We ran DFT-PBEsol on ScInAlN3 (space group P3m1, no. 156) and found that its directionally averaged hole effective mass (harmonic mean) is 0.679 m_e, its Voigt–Reuss–Hill shear modulus is 128.8 GPa, its aggregate Young's modulus Y (VRH) is 321.6 GPa, its elastic modulus C11 is 407.6 GPa and its elastic modulus C12 is 132.2 GPa.